DFT results

Compound & Symmetry & Case & Theory & Remark & Isotropic hyperfine coupling constant of ¹⁷⁷Hf [MHz] & ¹⁷⁷Hf anisotropic hyperfine parameter b (A∥ = a + 2b) [MHz] \\
\hline
HfO2 & Pca21 & C on O's site, charge +3, spin 1/2, on the O site with 4 Hf at a mean 2.18 Å, about C1 symmetry, nucleus: Hf with 7 O at 2.03 to 2.28 Å, 4.77 Å from the atom with the most spin & HSE06 & the electron may be partly the host's own; the isotropic part lacks core polarization & 11.9 & 0.65 \\